DFT results

RPBE run on SiO2 in P3121, #152, α-quartz structure, in biaxial tension in (10-10), equal strains in the plane, free along its normal finished: mean in-plane true stress (at 8% biaxial strain) = 14.6 GPa, mean in-plane true stress (at 10% biaxial strain) = 18.1 GPa, mean in-plane true stress (at 12% biaxial strain) = 21.5 GPa, mean in-plane true stress (at 14% biaxial strain) = 24.5 GPa, mean in-plane true stress (at 16% biaxial strain) = 27.1 GPa, mean in-plane true stress (at 18% biaxial strain) = 29.1 GPa
r2SCAN+rVV10 on rescaled rev-vdW-DF2 geometries run on substitutional Cu at a site 3.7 Å below the Rh(100) surface (remark: the same calculation in rev-vdW-DF2 missed its lab check on pure metals) finished: substitution energy (Cu taken from solid Cu, Rh returned to solid Rh) = 0.40 eV
optB88-vdW//r2SCAN+rVV10 run on amorphous Al2O3 with 7.2 OH/nm², MoO2Br2 adsorbed on a full inhibitor layer of bis(dimethylamino)dimethylsilane (bound by SiMe2(NMe2)2 + H* → SiC4H12N* + C2H7N; 1.8 per nm²), less one molecule per cell,, 1.11 nm² cell (remark: not checked against measurements; includes a rearrangement of the surface; one patch of a glass that a learned potential made; the slab has a lower form) finished: molecular adsorption energy (negative if bound) = -1.48 eV
r2SCAN with semicore states run on amorphous ternary oxide containing indium and zinc in a mole ratio of 1 to 3, 54 Zn atoms, defect-free, quenched sample 2 (remark: such values missed their lab check; a learned potential made the glass) finished: mean size of the quadrupole coupling C_Q of ⁶⁷Zn (over all) = 20.4 MHz, mean size of the quadrupole coupling C_Q of ⁶⁷Zn (over the 38 bonded to 4 O) = 19.8 MHz, mean size of the quadrupole coupling C_Q of ⁶⁷Zn (over the 15 bonded to 5 O) = 20.1 MHz
r²SCAN run on amorphous ternary oxide containing indium and zinc in a mole ratio of 2 to 1, O atom (bonded to 4 In; 2.97 Å from the defect) at interstitial H (charge -1; as H on metal; nearest metals In at 1.8 Å, In at 2.1 Å, In at 2.7 Å, Zn at 3.1 Å and Zn at 3.4 Å) (remark: not checked against measurements; a learned potential made the glass; usually not the lowest form at this charge; without the cell's charged background, about 0.2 eV higher per unit of positive charge; with the core hole its sign may differ) finished: initial-state O 1s binding-energy shift (relative to its element's mean in the defect-free film) = 0.35 eV, initial-state O 1s binding-energy shift (relative to the same atom without the defect) = 0.08 eV
ωB97M-V/SMD//B3LYP-D4 run on second intermediate in the aqueous cleavage of the Si-O bond of SiF3-OSO2OH (a cluster model of SiO2 in sulfuric acid) by OH⁻, 3 further explicit waters, etchant at 1 mol/L, associative path; at this point: adduct finished: Si-O Wiberg bond order (bond to the leaving group) = 0.52, intrinsic atomic orbital charge on the central Si = 2.02 e, intrinsic atomic orbital charge on the leaving O = -0.96 e
RPBE ΔSCF on r2SCAN+rVV10 geometries run on pristine ruthenium (0001) substrate, O atom (bonded to C, and to 2 Ru of the surface) of intact adsorbed MeCHO, coverage 0.99 per nm² (remark: at best metastable, as a reacted form is lower) finished: core-level O 1s binding energy (from the Fermi level, calibrated to one measured line) = 530.97 eV
PBEsol + SOC + Landauer transport run on F at the Σ5 (210)[001] symmetric tilt grain boundary in fcc Ir, substituting for Ir, 3.03 solute atoms per nm² (remark: the same calculation in r2SCAN missed its lab check on pure metals' clean boundaries; the solute changed the boundary's structure; may not be converged) finished: specific resistance added to the clean boundary's = 0.289 fΩ m², specific resistance = 0.787 fΩ m², mean electron reflection probability = 60.6 %, Landauer conductance per area = 0.7701 ×10¹⁵ S/m²